Calculated properties

3C-gallium phosphide, N substitutional on P next to interstitial H ($\mathrm{N_{P}}$–$\mathrm{H_{i}}$), charge 0, spin 1/2, about C3v symmetry, nucleus: P with 4 Ga at 2.36 Å, 4.32 Å from the atom with the most spin, mean of 3 alike
functional: r²SCAN on HSE06 geometries
remark: the isotropic part lacks core polarization
³¹P Fermi contact hyperfine constant: -3.60 MHz
³¹P anisotropic hyperfine coupling constant b (A∥ = a + 2b): 0.43 MHz